Calculated properties

Q: What does LDA give for YScNi2Bi2 [P-4m2]?
A: The ΔH_mix relative to YNiBi (F-43m) and ScNiBi (F-43m) is 15.44 meV atom⁻¹.